The neutral N vacancy (V_{N}) (next to 3 Hf and 3 Zr) in HfZr2TiN4 in P3m1, #156 (32-atom supercell) was studied in r2SCAN, where its average outward movement of the atoms coordinating the defect site equals 0.035 Å and its maximum atomic displacement in the host lattice equals 0.060 Å.

Within r2SCAN, the neutral La vacancy (V_{La}) (site 1 of 2) in SrLaO in P-1, #2 (36-atom supercell) is found to have an average outward movement of the atoms coordinating the defect site of 0.339 Å and a maximum atomic displacement in the host lattice of 0.374 Å.

Within r2SCAN, a neutral Ir-on-Pd antisite in IrRhPd in P-3m1 (54-atom cell) is found to have an average outward movement of the atoms coordinating the defect site of -0.018 Å and a maximum atomic displacement in the host lattice of 0.029 Å.

A neutral Nb-on-Ta antisite in TaNbW6 in Cmmm (32-atom cell) was studied in r2SCAN, where its average outward movement of the atoms coordinating the defect site equals -0.002 Å and its maximum atomic displacement in the host lattice equals 0.006 Å.

The neutral Cs vacancy (Vac_{Cs}) in cubic perovskite CsVF3 (40-atom supercell) was studied in r2SCAN, where its average outward movement of the atoms coordinating the defect site equals 0.009 Å and its maximum atomic displacement in the host lattice equals 0.051 Å.

Within r2SCAN, a neutral Ca-on-Ag antisite (site 2 of 5) in Ca2Ag7Al3 in P2/m (24-atom cell) is found to have an average outward movement of the atoms coordinating the defect site of 0.099 Å and a maximum atomic displacement in the host lattice of 0.227 Å.

The neutral Pt vacancy (V_{Pt}) (site 4 of 4) in HfPt4Se9Te in P3m1, #156 (45-atom supercell) was studied in r2SCAN+D3(BJ), where its average outward movement of the atoms coordinating the defect site equals 0.049 Å and its maximum atomic displacement in the host lattice equals 0.321 Å.

The neutral Ta vacancy (V_{Ta}) in TaCoSi in Pnma, #62 (24-atom supercell) was studied in r2SCAN, where its average outward movement of the atoms coordinating the defect site equals -0.044 Å and its maximum atomic displacement in the host lattice equals 0.167 Å.

Within r2SCAN, neutral Zr on the Sn site (Zr_{Sn}) (site 1 of 2) in HfZrSn2O8 in Pm, #6 (24-atom supercell) is found to have an average outward movement of the atoms coordinating the defect site of 0.017 Å and a maximum atomic displacement in the host lattice of 0.104 Å.

Within PBEsol, the neutral As vacancy (V_{As}) (site 3 of 4) in Ga5AlN2As4 in P3m1, #156 (48-atom supercell) is found to have an average outward movement of the atoms coordinating the defect site of -0.426 Å and a maximum atomic displacement in the host lattice of 0.847 Å.

Within r2SCAN, neutral Pd on the W site (Pd_{W}) in WPd2 in Immm, #71 (27-atom supercell) is found to have an average outward movement of the atoms coordinating the defect site of 0.026 Å and a maximum atomic displacement in the host lattice of 0.049 Å.

Within r2SCAN, the neutral Pd vacancy (V_{Pd}) (site 2 of 2) in PtPd4Cu3 in Pmma, #51 (32-atom supercell) is found to have an average outward movement of the atoms coordinating the defect site of -0.045 Å and a maximum atomic displacement in the host lattice of 0.109 Å.